Computed values

Ga2O3 (R-3), (11-20)-oriented surface, t_film = 10.2 Å; HSE06@PBE; calculated band gap: 3.65 eV; vs observed: bulk Ga2O3 (C2/m): band gap = 4.9 eV (direct)
rhombohedral Bi (R-3m), (11-20) surface, 9.2 Å film; PBEsol; work function: 3.93 eV; vs observed: Bi (R-3m): work function = 4.23 eV (photoelectric)
GaS, sheet; PBEsol; ionization energy: 6.31 eV
ordered Hf0.75Zr0.25O2 (I-42m); PET-OMAD-S (machine-learned potential); energy of mixing from HfO2 and ZrO2 in the P42/nmc structure: 0.344 meV/atom
SrF2, (111) film, about 10 Å thick; PBE; lattice constant a: 4.145 Å; mean distance to the nearest neighbour: 2.522 Å; height between the outermost atoms: 8.407 Å
Ag2GaAlO4 (P-3m1); PBE; formation energy: -1.60 eV/atom
4H-ZnS (P63mc), (11-20) surface, 9.6 Å film; HSE06@PBE; electron affinity: 3.38 eV; vs observed: ZnS (phase not stated): electron affinity = 4 eV
orthorhombic GePt, (001)-oriented surface, t_film = 12.3 Å; SCAN (remark: doubtful); density of states within about 0.2 eV of the Fermi level: 0.327 states/eV per atom
ordered Hf0.5Ti0.5VO4 (Pmmm); PBE; net magnetic moment: 0.17 μB/atom
ordered Sn0.5Ge0.5N (Ima2), (010)-oriented surface, t_film = 3.9 Å; HSE06@PBE; ionization energy: 5.47 eV
GeNiPtSi (Pmc21), (010)-oriented surface, t_film = 11.8 Å; PW91; work function: 4.71 eV
Al4C5HfZr (R3m); rev-vdW-DF2; density of states within about 0.4 eV of the Fermi level: 0.153 states/eV per atom
GdPt3 (Pm-3m); PBEsol; net magnetic moment: 1.76 μB/atom
PtTe (R-3m); PBEsol; density of states within about 0.4 eV of the Fermi level: 0.445 states/eV per atom
MoNi, (001)-cut slab, approximately 11 Å in thickness, {001}-oriented in the parent tetragonal frame, niobium in place of the outermost molybdenum; PBEsol; net magnetic moment: 0.01 μB/atom
CNbTa (P3m1); PET-OMat-S (machine-learned potential); bulk modulus: 220 GPa
BiSb3Se2Te4 (Cm); PET-OMat-S (machine-learned potential); shear modulus (Hill average): 8.70 GPa; Young's modulus (Hill average): 21.19 GPa
As2P4Zn3 (P-43m); LDA; formation energy: 0.12 eV/atom
CoCuPt2 (Pmmm), Pd atom occupying a Pt lattice site, x_Pd = 12.5%; PBEsol; lattice constant a: 2.705 Å; lattice constant b: 3.578 Å; lattice constant c: 5.411 Å; mean distance from the doped site to its 12 nearest neighbours: 2.649 Å; change in volume per atom: -0.251 %
InP, neutral P vacancy, 32-atom host supercell; PBE; calculated gap between filled and empty levels: 0.000 eV
Cu3Au-type Au3Li, (111)-oriented surface, t_film = 6.9 Å; PBE; calculated band gap: 0.00 eV
CaMgSi (Pnma), neutral Mg on the Si site, pure-element reservoirs, 24-atom supercell; optB88-vdW (remark: doubtful: it includes the strain energy of another functional's geometry); formation energy: 2.45 eV
In2Na (P6/mmm), (10-11)-oriented surface, t_film = 11.1 Å; r2SCAN; work function: 3.38 eV
ordered AlSb0.25As0.75 (P-43m); PBEsol; shear modulus (Hill average): 36.05 GPa; Young's modulus (Hill average): 91.61 GPa; elastic constant C11: 99.49 GPa; elastic constant C12: 50.10 GPa; elastic constant C44: 46.46 GPa; Poisson's ratio (Hill average): 0.271